Crystal & Case & Method & Remark & Quadrupole coupling C_Q of ¹¹⁵In [MHz] & Field-gradient asymmetry η \\
\hline
InGaZnO$_4$ (amorphous, low density, 4.75 g/cm³) & In atom (bonded to 5 O; 3.68 Å from the defect) at an O vacancy (charge 0; the missing O was bonded to 3 In; nearest metals In at 1.7 Å, In at 1.9 Å, In at 2.0 Å, Zn at 3.1 Å and Zn at 3.4 Å) & r²SCAN & such values missed their lab check, which had only other elements; a learned potential made the glass & 404 & 0.51 \\